crystal & space group & functional & result \\
\hline
Zr$_3$InN & Cmcm & r2SCAN & plasma frequency ω$_p$ 3.55 eV; Fermi-surface rms average of v$_F$ 4.34 ×10⁵ m/s; product of electrical resistivity ρ and carrier mean free path λ 17.7 ×10⁻¹⁶ Ω m²; minimum unscreened plasma frequency 1.93 eV; ħω_p (max) 5.02 eV; resistivity–mean free path product along the best axis 9.34 ×10⁻¹⁶ Ω m² \\
Ti$_3$GaC & C2/m & r2SCAN & plasma frequency ω$_p$ 3.14 eV; Fermi-surface rms average of v$_F$ 2.83 ×10⁵ m/s; product of electrical resistivity ρ and carrier mean free path λ 15.2 ×10⁻¹⁶ Ω m²; minimum unscreened plasma frequency 1.75 eV; ħω_p (max) 4.78 eV; resistivity–mean free path product along the best axis 7.19 ×10⁻¹⁶ Ω m² \\
Ti5VC4 & C2/m & r2SCAN & plasma frequency ω$_p$ 2.62 eV; Fermi-surface rms average of v$_F$ 2.10 ×10⁵ m/s; product of electrical resistivity ρ and carrier mean free path λ 18.0 ×10⁻¹⁶ Ω m²; minimum unscreened plasma frequency 2.23 eV; ħω_p (max) 2.98 eV; resistivity–mean free path product along the best axis 14.0 ×10⁻¹⁶ Ω m² \\
Sc5CoBi2 & Pbam & r2SCAN & plasma frequency ω$_p$ 1.31 eV; Fermi-surface rms average of v$_F$ 1.95 ×10⁵ m/s; product of electrical resistivity ρ and carrier mean free path λ 61.7 ×10⁻¹⁶ Ω m²; minimum unscreened plasma frequency 0.87 eV; ħω_p (max) 1.68 eV; resistivity–mean free path product along the best axis 41.4 ×10⁻¹⁶ Ω m² \\
Hf$_3$Ir$_2$AuAl$_3$ & P$\bar{6}$2m & r2SCAN & plasma frequency ω$_p$ 3.43 eV; Fermi-surface rms average of v$_F$ 6.88 ×10⁵ m/s; product of electrical resistivity ρ and carrier mean free path λ 29.1 ×10⁻¹⁶ Ω m²; minimum unscreened plasma frequency 0.69 eV; ħω_p (max) 5.86 eV; resistivity–mean free path product along the best axis 9.98 ×10⁻¹⁶ Ω m² \\
HfTiNi4 & F-43m & r2SCAN & plasma frequency ω$_p$ 2.78 eV; Fermi-surface rms average of v$_F$ 2.13 ×10⁵ m/s; product of electrical resistivity ρ and carrier mean free path λ 14.4 ×10⁻¹⁶ Ω m² \\
Sc$_4$BiAsTe$_2$ & P2/m & r2SCAN & plasma frequency ω$_p$ 3.20 eV; Fermi-surface rms average of v$_F$ 4.25 ×10⁵ m/s; product of electrical resistivity ρ and carrier mean free path λ 21.5 ×10⁻¹⁶ Ω m²; minimum unscreened plasma frequency 2.74 eV; ħω_p (max) 3.58 eV; resistivity–mean free path product along the best axis 17.3 ×10⁻¹⁶ Ω m² \\
CoRhTe$_4$ & P2$_1$/c & r2SCAN & plasma frequency ω$_p$ 1.62 eV; Fermi-surface rms average of v$_F$ 3.59 ×10⁵ m/s; product of electrical resistivity ρ and carrier mean free path λ 72.3 ×10⁻¹⁶ Ω m²; minimum unscreened plasma frequency 1.35 eV; ħω_p (max) 1.89 eV; resistivity–mean free path product along the best axis 57.2 ×10⁻¹⁶ Ω m² \\
La$_3$GaBr$_3$ & Pm$\bar{3}$m & r2SCAN+rVV10 & plasma frequency ω$_p$ 2.47 eV; Fermi-surface rms average of v$_F$ 5.68 ×10⁵ m/s; product of electrical resistivity ρ and carrier mean free path λ 46.0 ×10⁻¹⁶ Ω m² \\
Cr$_5$Ni$_5$Rh$_2$ & C2/m & r2SCAN & plasma frequency ω$_p$ 2.00 eV; Fermi-surface rms average of v$_F$ 1.27 ×10⁵ m/s; product of electrical resistivity ρ and carrier mean free path λ 17.7 ×10⁻¹⁶ Ω m²; minimum unscreened plasma frequency 1.64 eV; ħω_p (max) 2.50 eV; resistivity–mean free path product along the best axis 11.7 ×10⁻¹⁶ Ω m² \\
La$_2$Ir$_4$Ge$_3$As & P$\bar{4}$m2 & r2SCAN & plasma frequency ω$_p$ 3.36 eV; Fermi-surface rms average of v$_F$ 4.70 ×10⁵ m/s; product of electrical resistivity ρ and carrier mean free path λ 21.3 ×10⁻¹⁶ Ω m²; minimum unscreened plasma frequency 1.50 eV; ħω_p (max) 3.97 eV; resistivity–mean free path product along the best axis 15.2 ×10⁻¹⁶ Ω m² \\
Ti$_3$Rh$_2$Si$_3$ & Cmcm & r2SCAN & plasma frequency ω$_p$ 2.98 eV; Fermi-surface rms average of v$_F$ 2.78 ×10⁵ m/s; product of electrical resistivity ρ and carrier mean free path λ 16.7 ×10⁻¹⁶ Ω m²; minimum unscreened plasma frequency 2.88 eV; ħω_p (max) 3.05 eV; resistivity–mean free path product along the best axis 15.7 ×10⁻¹⁶ Ω m² \\
Ta$_8$Mo & I4/mmm & r2SCAN & plasma frequency ω$_p$ 6.58 eV; Fermi-surface rms average of v$_F$ 5.24 ×10⁵ m/s; product of electrical resistivity ρ and carrier mean free path λ 6.35 ×10⁻¹⁶ Ω m²; minimum unscreened plasma frequency 5.89 eV; ħω_p (max) 7.78 eV; resistivity–mean free path product along the best axis 4.34 ×10⁻¹⁶ Ω m² \\
Y$_3$PtGe$_3$ & C2/m & r2SCAN & plasma frequency ω$_p$ 2.55 eV; Fermi-surface rms average of v$_F$ 3.34 ×10⁵ m/s; product of electrical resistivity ρ and carrier mean free path λ 26.8 ×10⁻¹⁶ Ω m²; minimum unscreened plasma frequency 2.20 eV; ħω_p (max) 2.88 eV; resistivity–mean free path product along the best axis 20.7 ×10⁻¹⁶ Ω m² \\
Ti6ZnSb2 & P-62m & r2SCAN & plasma frequency ω$_p$ 2.29 eV; Fermi-surface rms average of v$_F$ 2.37 ×10⁵ m/s; product of electrical resistivity ρ and carrier mean free path λ 23.0 ×10⁻¹⁶ Ω m²; minimum unscreened plasma frequency 1.34 eV; ħω_p (max) 3.49 eV; resistivity–mean free path product along the best axis 9.92 ×10⁻¹⁶ Ω m² \\
PdPtCuSb & F$\bar{4}$3m & r2SCAN & plasma frequency ω$_p$ 6.32 eV; Fermi-surface rms average of v$_F$ 7.90 ×10⁵ m/s; product of electrical resistivity ρ and carrier mean free path λ 10.1 ×10⁻¹⁶ Ω m² \\
HoRu2SiC & Cmcm & r2SCAN & plasma frequency ω$_p$ 3.46 eV; Fermi-surface rms average of v$_F$ 3.95 ×10⁵ m/s; product of electrical resistivity ρ and carrier mean free path λ 17.2 ×10⁻¹⁶ Ω m²; minimum unscreened plasma frequency 2.90 eV; ħω_p (max) 3.93 eV; resistivity–mean free path product along the best axis 13.5 ×10⁻¹⁶ Ω m² \\
Nb$_3$Rh$_2$Ir$_3$ & Immm & r2SCAN & plasma frequency ω$_p$ 4.15 eV; Fermi-surface rms average of v$_F$ 3.72 ×10⁵ m/s; product of electrical resistivity ρ and carrier mean free path λ 12.1 ×10⁻¹⁶ Ω m²; minimum unscreened plasma frequency 3.49 eV; ħω_p (max) 4.78 eV; resistivity–mean free path product along the best axis 9.34 ×10⁻¹⁶ Ω m² \\
Sr$_2$CaSbO$_6$ & C2/m & r2SCAN & plasma frequency ω$_p$ 0.99 eV; Fermi-surface rms average of v$_F$ 0.90 ×10⁵ m/s; product of electrical resistivity ρ and carrier mean free path λ 49.2 ×10⁻¹⁶ Ω m²; minimum unscreened plasma frequency 0.88 eV; ħω_p (max) 1.08 eV; resistivity–mean free path product along the best axis 40.2 ×10⁻¹⁶ Ω m² \\
ordered Ba$_{0.5}$Sr$_{0.5}$Sn$_2$ & F$\bar{4}$3m & r2SCAN & plasma frequency ω$_p$ 1.14 eV; Fermi-surface rms average of v$_F$ 5.47 ×10⁵ m/s; product of electrical resistivity ρ and carrier mean free path λ 219 ×10⁻¹⁶ Ω m² \\
BaLaZn$_{10}$ & Pmmm & r2SCAN & plasma frequency ω$_p$ 4.37 eV; Fermi-surface rms average of v$_F$ 6.34 ×10⁵ m/s; product of electrical resistivity ρ and carrier mean free path λ 17.3 ×10⁻¹⁶ Ω m²; minimum unscreened plasma frequency 3.67 eV; ħω_p (max) 5.27 eV; resistivity–mean free path product along the best axis 12.5 ×10⁻¹⁶ Ω m² \\
Hg2ReF6 & P-31m & r2SCAN+rVV10 & plasma frequency ω$_p$ 1.81 eV; Fermi-surface rms average of v$_F$ 2.16 ×10⁵ m/s; product of electrical resistivity ρ and carrier mean free path λ 49.6 ×10⁻¹⁶ Ω m²; minimum unscreened plasma frequency 0.71 eV; ħω_p (max) 2.17 eV; resistivity–mean free path product along the best axis 38.7 ×10⁻¹⁶ Ω m² \\
Ti$_2$MnNiPd$_2$Al$_2$ & P$\bar{4}$m2 & r2SCAN & plasma frequency ω$_p$ 3.53 eV; Fermi-surface rms average of v$_F$ 3.78 ×10⁵ m/s; product of electrical resistivity ρ and carrier mean free path λ 15.4 ×10⁻¹⁶ Ω m²; minimum unscreened plasma frequency 3.48 eV; ħω_p (max) 3.64 eV; resistivity–mean free path product along the best axis 14.5 ×10⁻¹⁶ Ω m² \\
CaGaGe & Pnma & r2SCAN & plasma frequency ω$_p$ 3.60 eV; Fermi-surface rms average of v$_F$ 6.21 ×10⁵ m/s; product of electrical resistivity ρ and carrier mean free path λ 26.1 ×10⁻¹⁶ Ω m²; minimum unscreened plasma frequency 2.30 eV; ħω_p (max) 4.38 eV; resistivity–mean free path product along the best axis 19.2 ×10⁻¹⁶ Ω m² \\
ScMgGa$_3$ & Cmcm & r2SCAN & plasma frequency ω$_p$ 4.23 eV; Fermi-surface rms average of v$_F$ 7.07 ×10⁵ m/s; product of electrical resistivity ρ and carrier mean free path λ 20.9 ×10⁻¹⁶ Ω m²; minimum unscreened plasma frequency 2.08 eV; ħω_p (max) 6.04 eV; resistivity–mean free path product along the best axis 10.5 ×10⁻¹⁶ Ω m² \\
YZrTaN$_3$ & P2$_1$/m & r2SCAN & plasma frequency ω$_p$ 2.78 eV; Fermi-surface rms average of v$_F$ 3.79 ×10⁵ m/s; product of electrical resistivity ρ and carrier mean free path λ 24.9 ×10⁻¹⁶ Ω m²; minimum unscreened plasma frequency 2.09 eV; ħω_p (max) 3.48 eV; resistivity–mean free path product along the best axis 16.4 ×10⁻¹⁶ Ω m² \\
Fe$_5$Ni$_7$ & C2/m & r2SCAN & plasma frequency ω$_p$ 5.95 eV; Fermi-surface rms average of v$_F$ 4.93 ×10⁵ m/s; product of electrical resistivity ρ and carrier mean free path λ 9.54 ×10⁻¹⁶ Ω m²; minimum unscreened plasma frequency 5.44 eV; ħω_p (max) 6.69 eV; resistivity–mean free path product along the best axis 6.20 ×10⁻¹⁶ Ω m² \\
La$_4$Ni$_2$InGe$_4$ & C2/m & r2SCAN & plasma frequency ω$_p$ 2.21 eV; Fermi-surface rms average of v$_F$ 3.31 ×10⁵ m/s; product of electrical resistivity ρ and carrier mean free path λ 35.6 ×10⁻¹⁶ Ω m²; minimum unscreened plasma frequency 1.72 eV; ħω_p (max) 2.78 eV; resistivity–mean free path product along the best axis 23.5 ×10⁻¹⁶ Ω m² \\
Chevrel-phase BaMo$_6$S$_8$ & - & r2SCAN & plasma frequency ω$_p$ 0.65 eV; Fermi-surface rms average of v$_F$ 1.35 ×10⁵ m/s; product of electrical resistivity ρ and carrier mean free path λ 174 ×10⁻¹⁶ Ω m²; minimum unscreened plasma frequency 0.61 eV; ħω_p (max) 0.71 eV; resistivity–mean free path product along the best axis 154 ×10⁻¹⁶ Ω m² \\
Ca3MgO & Pm-3m & r2SCAN & plasma frequency ω$_p$ 3.96 eV; Fermi-surface rms average of v$_F$ 5.32 ×10⁵ m/s; product of electrical resistivity ρ and carrier mean free path λ 17.1 ×10⁻¹⁶ Ω m² \\
Ti$_3$Nb$_3$Sn$_2$ & Pmm2 & r2SCAN & plasma frequency ω$_p$ 2.91 eV; Fermi-surface rms average of v$_F$ 2.26 ×10⁵ m/s; product of electrical resistivity ρ and carrier mean free path λ 15.0 ×10⁻¹⁶ Ω m²; minimum unscreened plasma frequency 2.89 eV; ħω_p (max) 2.95 eV; resistivity–mean free path product along the best axis 14.3 ×10⁻¹⁶ Ω m² \\
Ti3Au4Al & I4/mmm & r2SCAN & plasma frequency ω$_p$ 3.76 eV; Fermi-surface rms average of v$_F$ 4.74 ×10⁵ m/s; product of electrical resistivity ρ and carrier mean free path λ 17.7 ×10⁻¹⁶ Ω m²; minimum unscreened plasma frequency 1.46 eV; ħω_p (max) 4.49 eV; resistivity–mean free path product along the best axis 12.8 ×10⁻¹⁶ Ω m² \\